compound & case & method & remark & result \\
\hline
non-crystalline In–Ga–Zn oxide with [In]:[Ga]:[Zn] = 1:2:1 & Ga atom (bonded to 4 O; 3.85 Å from the defect) at an O vacancy (charge 0; the missing O was bonded to 3 In and 1 Ga; nearest metals In at 1.3 Å, Ga at 2.0 Å, In at 2.4 Å, In at 2.5 Å and Zn at 3.1 Å) & LAK on r²SCAN geometries & such values missed their lab check; a learned potential made the glass & ⁷¹Ga QCC (C_Q) 13.0 MHz \\
amorphous InGaZnO4 of low density (5.53 g/cm³) & Ga atom (with a share of the trapped electrons; neighbours O at 1.84, 1.90 and 1.93 Å; nearest metal Zn at 2.34 Å; 1.7 Å from the defect) at an O vacancy (charge 0; the missing O was bonded to 2 Ga and 3 Zn; nearest metals Zn at 1.7 Å, Ga at 1.7 Å, Ga at 2.3 Å, Zn at 2.4 Å and Zn at 2.5 Å) & LAK on r²SCAN geometries & such values missed their lab check; a learned potential made the glass & ⁷¹Ga QCC (C_Q) -11.2 MHz; asymmetry parameter η of the electric field gradient tensor 0.65 \\